Calculated properties

Formula & Case & Functional & Remark & Si monovacancy formation energy [eV] \\
\hline
Si self-diffusion along the Σ9 (221)[1-10] symmetric tilt grain boundary in diamond-cubic Si & charge state of the defect: 0 & DFT (r2SCAN) & not checked against measurements; not relaxed in its magnetic state & 3.45 \\